DFT results

compound & symmetry & system & theory & remark & result \\
\hline
C-type Y$_2$O$_3$ & - & O–Hf defect pair ($\mathrm{O_{i}}$–$\mathrm{Hf_{Y}}$), charge -1, on the Y site with 6 O at 2.25 to 2.33 Å, atom: Y with 7 O at 2.24 to 2.46 Å, 2.3 Å from the defect & PBEsol ΔSCF on r2SCAN geometries & such values missed their lab check, which had only other elements & Y 3d XPS chemical shift vs. the equivalent site in the defect-free crystal -0.31 eV; Y 3d binding energy minus its site-averaged value in the defect-free lattice -0.34 eV \\
alpha-Al2O3 & R-3c & Hf on Al's site next to Y on Al's site, charge +1, atom: Y with 9 O at 2.05 to 2.96 Å, part of the defect & r2SCAN ΔSCF & such values missed their lab check, which had only other elements & Y 3d XPS chemical shift vs. Y on the Al site (q = 0) 0.54 eV; Y 3d BE shift due to initial-state effects, relative to the Y-on-Al defect at q = 0 0.60 eV; core-hole screening contribution to the Y 3d binding-energy shift with respect to substitutional Y_Al with charge 0 -0.06 eV \\